Crystal; Case; Theory; Remark; log10 of net reaction events per site per second at 150 °C, disregarding competing reactions; log10 of net reaction events per site per second at 250 °C, disregarding competing reactions; log10 of net reaction events per site per second at 350 °C, disregarding competing reactions
a-SiO2 with a surface OH coverage of 4.1 per nm²; "reaction [C2H3O2]* + Mo(C6H6)2 → [C2H3O2]Mo(C6H6)* + C6H6 at a full inhibitor layer of acetic acid (bound by AcOH + OH* → C2H3O2* + H2O; 3.4 per nm²), less one molecule per cell,, supercell area 1.45 nm², p_gas = 10 Pa"; transition-state theory on HSE06-D3(BJ)//r2SCAN+rVV10; "not checked against measurements; a structure isn't fully relaxed; from a constrained structure, not a true saddle; one patch of a glass that a learned potential made; the slab has a lower form; with estimated vibrations"; -17.4; -14.2; -12.0